Calculated properties

Ru(cyclo[CCHCHCHCH])(C2H5)(CO)2 adsorbed on Ru(0001); rev-vdW-DF2 (remark: a ligand is bound by another atom than usual); shortest bond from adsorbate Ru to surface Ru: 2.64 Å; shortest bond from adsorbate C to surface Ru: 2.02 Å; longest Ru-C bond length within the adsorbate: 2.35 Å; longest C-C bond length within the adsorbate: 1.49 Å; Ru-H bond length within the adsorbate: 1.88 Å; C-H bond length within the adsorbate: 1.20 Å